Simulation summary

compound & symmetry & theory & remark & result \\
\hline
CsClF2 & Pnnm & mTASK & doubtful & harmonic mean of the directional hole effective masses 5.490 m_0 \\
LiTa3O8 & Cm & r2SCAN & doubtful & harmonic mean of the directional hole effective masses 3.937 m_0 \\
BeCu2Cl4 & I-42m & r2SCAN & - & harmonic mean of the directional hole effective masses 2.305 m_0 \\
Cd4ZnTe5 & R3m & AM05 & - & harmonic mean of the directional hole effective masses 0.170 m_0 \\
Li2MgGeS2Se2 & C2 & r2SCAN & doubtful & harmonic mean of the directional hole effective masses 1.508 m_0 \\
HgIn2SeTe3 & P1 & vdW-DF-cx & - & harmonic mean of the directional hole effective masses 0.130 m_0 \\
ordered K0.25Rb0.75BrF & Amm2 & r2SCAN & - & harmonic mean of the directional hole effective masses 2.055 m_0; highest Γ-point phonon frequency of the simulation cell 291.6 cm-1 \\
Cs2MgBr4 & I4/mmm & vdW-DF-C09 & doubtful & harmonic mean of the directional hole effective masses 1.494 m_0 \\
Ca4PBiO & I4mm & PBEsol & - & harmonic mean of the directional hole effective masses 0.287 m_0; modulus of rigidity (Hill average) 36.61 GPa; E_Hill 89.20 GPa; elastic constant C11 110.8 GPa; elastic constant C12 30.91 GPa \\
GeSn2Se2Te & P3m1 & r2SCAN & doubtful & harmonic mean of the directional hole effective masses 0.154 m_0 \\
PbAl4Sb4S & R3m & TASK & - & harmonic mean of the directional hole effective masses 0.298 m_0 \\
NaTlSeTe & I212121 & r2SCAN & - & harmonic mean of the directional hole effective masses 0.427 m_0; modulus of rigidity (Hill average) 5.88 GPa; E_Hill 16.13 GPa; ν (Hill average) 0.372; speed of sound (longitudinal, polycrystalline) 2.383 km/s \\